compound	system	theory	remark	energy change on adsorption of the intact molecule (negative if bound) [eV]
SiOCH model surface of methylated a-SiO$_2$ (2.8 Si-CH$_3$/nm², 1.4 OH/nm²)	H2 adsorbed on a full inhibitor layer of hexafluoroacetylacetone (enol) (bound by Hhfac + OH* → C5HO2F6* + H2O; 0.7 per nm²), supercell area of 1.45 nm²	HSE06-D3(BJ)//r2SCAN+rVV10	r2SCAN+rVV10 missed its lab check on layers' densities and losses; one patch of a glass that a learned potential made; the slab may have a lower form	-0.07